First-principles data

amorphous HfO2 with 6.7 OH per nm², reaction C6H6N* + H* → aniline at a full inhibitor layer of aniline (bound by aniline + OH* → C6H6N* + H2O; 4.2 per nm²), 1.19 nm² cell by transition-state theory on HSE06-D3(BJ)//r2SCAN+rVV10 (remark: r2SCAN+rVV10 missed its lab check on layers' densities and losses; a higher saddle may lie on the way; an unconfirmed saddle; one patch of a glass that a learned potential made; with estimated vibrations) -> Arrhenius Ea of the forward reaction at 250 °C 0.71 eV, lg(k_forward/s⁻¹) at 250 °C 6.6, log10(k_rev/s⁻¹) at 250 °C 3.1
amorphous SiO2 surface with an OH density of 4.1 nm⁻², reaction C4H12NOSi* + H* → C4H13NOSi at a full inhibitor layer of bis(dimethylamino)dimethylsilane (bound by SiMe2(NMe2)2 + H* → SiC4H12N* + C2H7N; 2.1 per nm²), lateral cell area: 1.45 nm² by transition-state theory on ωB97M-V//r2SCAN+rVV10 (remark: r2SCAN+rVV10 missed its lab check on layers' densities and losses; a lower path may exist; one patch of a glass that a learned potential made; the products lie above the transition state; the slab has a lower form) -> Arrhenius Ea of the forward reaction at 250 °C 1.70 eV, lg(k_forward/s⁻¹) at 250 °C -3.5
hydroxylated (-111) surface of monoclinic ZrO2, with 4.5 bridging OH groups per nm², reaction C4H9S* + H* → BuSH at a full inhibitor layer of butanethiol (bound by BuSH + OH* → C4H9S* + H2O; 3.0 per nm²), lateral cell area: 1.33 nm² by transition-state theory on ωB97M-V//r2SCAN+rVV10 (remark: r2SCAN+rVV10 missed its lab check on layers' densities and losses) -> Arrhenius Ea of the forward reaction at 250 °C 0.98 eV, lg(k_forward/s⁻¹) at 250 °C 3.7, log10(k_rev/s⁻¹) at 250 °C 12.0, EA (Arrhenius) for volatile product desorption at 250 °C 1.04 eV, log10 of the desorption rate constant of the gaseous product in s⁻¹ at 250 °C 7.8
amorphous TiO2 surface with an OH density of 4.1 nm⁻², reaction C5H13O3Si* + H* → C5H14O3Si at a full inhibitor layer of trimethoxy(propyl)silane (bound by Si(nPr)(OMe)3 + H* → SiC5H13O2* + CH4O; 2.0 per nm²), lateral cell area: 1.46 nm² by transition-state theory on r2SCAN+rVV10 (remark: this method missed its lab check on layers' densities and losses; one patch of a glass that a learned potential made; with estimated vibrations) -> Arrhenius Ea of the forward reaction at 250 °C 0.71 eV, logarithmic forward prefactor log10(νf/s⁻¹) at 250 °C 13.2, lg(k_forward/s⁻¹) at 250 °C 6.4, EA (Arrhenius) for volatile product desorption at 250 °C 1.91 eV, lg(A/s⁻¹), desorption of the gaseous product, T = 250 °C 20.2, log10 of the desorption rate constant of the gaseous product in s⁻¹ at 250 °C 1.9
native copper oxide modeled as Cu2O(100) with 5.6 bridging OH nm⁻², reaction C3H9OSi* + H* → C3H10OSi at a full inhibitor layer of (dimethylamino)trimethylsilane (bound by SiMe3(NMe2) + H* → SiC3H9* + C2H7N; 2.8 per nm²), lateral cell area: 1.43 nm² by transition-state theory on rev-vdW-DF2//r2SCAN+rVV10 (remark: r2SCAN+rVV10 missed its lab check on layers' densities and losses; a lower path may exist; an unconfirmed saddle; with estimated vibrations) -> Arrhenius Ea of the forward reaction at 250 °C 1.90 eV, lg(k_forward/s⁻¹) at 250 °C -4.8, log10(k_rev/s⁻¹) at 250 °C 12.0
amorphous InGaZnO4 with 6.9 OH per nm², reaction C6H6N* + H* → aniline at a full inhibitor layer of aniline (bound by aniline + OH* → C6H6N* + H2O; 4.3 per nm²), 1.16 nm² cell by transition-state theory on r2SCAN+rVV10 (remark: this method missed its lab check on layers' densities and losses; one patch of a glass that a learned potential made; the slab has a lower form) -> Arrhenius Ea of the forward reaction at 250 °C 1.41 eV, logarithmic forward prefactor log10(νf/s⁻¹) at 250 °C 13.4, lg(k_forward/s⁻¹) at 250 °C -0.2, log10(k_rev/s⁻¹) at 250 °C 4.4, EA (Arrhenius) for volatile product desorption at 250 °C 0.77 eV, lg(A/s⁻¹), desorption of the gaseous product, T = 250 °C 18.1
amorphous Al2O3 surface with an OH density of 7.2 nm⁻², reaction C5H7O2* + H* → Hacac at a full inhibitor layer of acetylacetone (enol) (bound by Hacac + OH* → C5H7O2* + H2O; 3.6 per nm²), lateral cell area: 1.11 nm² by transition-state theory on ωB97M-V//r2SCAN+rVV10 (remark: r2SCAN+rVV10 missed its lab check on layers' densities and losses; one patch of a glass that a learned potential made; the slab has a lower form) -> Arrhenius Ea of the forward reaction at 250 °C 1.09 eV, lg(k_forward/s⁻¹) at 250 °C 2.9, log10(k_rev/s⁻¹) at 250 °C 7.0, log10 of the desorption rate constant of the gaseous product in s⁻¹ at 250 °C 11.9
clean Cu(111) surface, reaction C8H17S* → C8H17* + S* at a full inhibitor layer of 1-octanethiol (bound by OctSH → C8H17S* + ½ H2; 6.1 per nm²), lateral cell area: 1.48 nm² by transition-state theory on rev-vdW-DF2//r2SCAN+rVV10 (remark: r2SCAN+rVV10 missed its lab check on layers' densities and losses) -> Arrhenius Ea of the forward reaction at 250 °C 1.40 eV, lg(k_forward/s⁻¹) at 250 °C -0.5, log10 of forward reaction events per site per second at 250 °C, disregarding the reverse reaction -0.5
clean Mo(110) surface, reaction C3H7Si* → C3H7* + Si* at a full inhibitor layer of trichloro(propyl)silane (bound by Si(nPr)Cl3 → SiC3H7* + 3 Cl*; 2.0 per nm²), lateral cell area: 1.54 nm² by transition-state theory on optB88-vdW//r2SCAN+rVV10 (remark: r2SCAN+rVV10 missed its lab check on layers' densities and losses; other bonds change too) -> Arrhenius Ea of the forward reaction at 250 °C 1.80 eV, lg(k_forward/s⁻¹) at 250 °C -4.0, log10 of forward reaction events per site per second at 250 °C, disregarding the reverse reaction -4.0
clean W(110) surface, reaction C2H5S* → C2H5* + S* at a full inhibitor layer of ethanethiol (bound by EtSH → C2H5S* + ½ H2; 6.1 per nm²), lateral cell area: 1.48 nm² by transition-state theory on r2SCAN+rVV10 (remark: this method missed its lab check on layers' densities and losses; other bonds change too) -> Arrhenius Ea of the forward reaction at 250 °C 0.45 eV, logarithmic forward prefactor log10(νf/s⁻¹) at 250 °C 13.0, lg(k_forward/s⁻¹) at 250 °C 8.7, log10 of forward reaction events per site per second at 250 °C, disregarding the reverse reaction 8.7
amorphous Si3N4, surface groups: 4.3 NH2/nm² + 4.3 NH/nm², reaction C5H9O2* + H* → tBuCOOH at a full inhibitor layer of pivalic acid (bound by tBuCOOH + NH2* → C5H9O2* + NH3; 3.4 per nm²), lateral cell area: 1.16 nm² by transition-state theory on rev-vdW-DF2//r2SCAN+rVV10 (remark: r2SCAN+rVV10 missed its lab check on layers' densities and losses; a higher saddle may lie on the way; its edge-sharing tetrahedra may be unusually reactive; one patch of a glass that a learned potential made; the slab has a lower form) -> Arrhenius Ea of the forward reaction at 250 °C 2.90 eV, lg(k_forward/s⁻¹) at 250 °C -14.5, log10(k_rev/s⁻¹) at 250 °C 1.3
amorphous Ta2O5 surface with an OH density of 4.7 nm⁻², reaction AcOH* → AcOH at a full inhibitor layer of acetic acid (bound by AcOH + OH* → C2H3O2* + H2O; 3.9 per nm²), lateral cell area: 1.27 nm² by transition-state theory on optB88-vdW//r2SCAN+rVV10 (remark: r2SCAN+rVV10 missed its lab check on layers' densities and losses; an unconfirmed saddle; one patch of a glass that a learned potential made; the saddle may be that of another motion; the slab has a lower form; with estimated vibrations) -> Arrhenius Ea of the forward reaction at 250 °C 0.96 eV, lg(k_forward/s⁻¹) at 250 °C 4.3, log10(k_rev/s⁻¹) at 250 °C 5.8
OH-terminated a-WO3 (4.1 OH/nm²) as a model for tungsten native oxide, reaction C2H5O* + H* → EtOH at a full inhibitor layer of ethanol (bound by EtOH + OH* → C2H5O* + H2O; 3.4 per nm²), lateral cell area: 1.46 nm² by transition-state theory on optB88-vdW//r2SCAN+rVV10 (remark: r2SCAN+rVV10 missed its lab check on layers' densities and losses; may be too low, as electrons probably enter the slab's coarsely sampled conduction band; one patch of a glass that a learned potential made) -> Arrhenius Ea of the forward reaction at 250 °C 0.14 eV, lg(k_forward/s⁻¹) at 250 °C 11.6, EA (Arrhenius) for volatile product desorption at 250 °C 1.90 eV, log10 of the desorption rate constant of the gaseous product in s⁻¹ at 250 °C 0.2